DD-PBE0 on HSE06 geometries predicts that Cr on B's site in BN (F-43m) (charge 0, spin 3/2, about C2v symmetry, nucleus: N with 4 B at 1.53 to 1.57 Å, 3.99 Å from the atom with the most spin, mean of 2 alike) has an isotropic ¹⁴N hyperfine coupling a of 2.00 MHz, an axial ¹⁴N hyperfine coupling b (A∥ = a + 2b) of 0.26 MHz, a quadrupole coupling eQVzz/h of ¹⁴N of -0.58 MHz and a net spin on the atom (in its Voronoi cell) of 0.010 electrons.
r2SCAN on HSE06 geometries gives Fe on Ga's site next to interstitial N in wurtzite GaN (P63mc) (charge 0, spin 2, about Cs symmetry, nucleus: N with 3 Ga at 1.92 to 1.95 Å and 1 Fe at 1.99 Å, 1.99 Å from the atom with the most spin, mean of 2 alike) (remark: in a test radical the isotropic part was over 25% off the all-electron value) an isotropic ¹⁴N hyperfine coupling a of 6.26 MHz and an axial ¹⁴N hyperfine coupling b (A∥ = a + 2b) of 0.97 MHz.
DFT-HSE06 gives Y on Al's site next to Zn on Al's site in wurtzite AlN (P63mc) (charge +1, spin 1, about C1 symmetry, nucleus: N with 2 Al at 1.87 to 1.93 Å, 1 Zn at 1.96 Å and 1 Y at 2.18 Å, with the most spin) an isotropic ¹⁴N hyperfine coupling a of 12.2 MHz, an axial ¹⁴N hyperfine coupling b (A∥ = a + 2b) of 14.7 MHz, a quadrupole coupling eQVzz/h of ¹⁴N of 4.26 MHz, a field-gradient asymmetry η of 0.12, a net spin on the atom (in its Voronoi cell) of 0.645 electrons and a net s spin on the atom (in its PAW sphere) of 0.017 electrons.
r2SCAN on HSE06 geometries predicts that a Hg_Si center in β-Si₃N₄ (charge -3, spin 1/2, about Cs symmetry, nucleus: N with 2 Si at 1.65 Å and 1 Hg at 2.21 Å, 2.21 Å from the atom with the most spin) (remark: this charge is never the stable one; in a test radical the isotropic part was over 25% off the all-electron value) has an isotropic ¹⁴N hyperfine coupling a of 23.5 MHz and an axial ¹⁴N hyperfine coupling b (A∥ = a + 2b) of 8.38 MHz.